Computed values

Crystal; Symmetry; System; Functional; V/N [Å^3/atom]
ordered Hf0.5Zr0.5PtGa2; Amm2; external pressure of 16 GPa; DFT-r2SCAN; 15.3